At the r2SCAN+D3(BJ) level, HfZr2S2TeSe3 (Cm) shows an energy of mixing from HfZr2S2Se4 and HfZr2S2Te4 in the Cm structure of 3.882 meV/atom.